DFT results

According to r2SCAN, N₃O₂SSc₆ (C2/m) has a cell volume per atom of 12 Å³ per atom. At the PET-OMat-S (machine-learned potential) level, Ba₂CoCu₂O₂S₂ (I4/mmm) (at 12 GPa) (remark: doubtful: it relaxed to a cell whose proportions differ from the given one's by over 8%) shows a cell volume per atom of 16 Å³ per atom.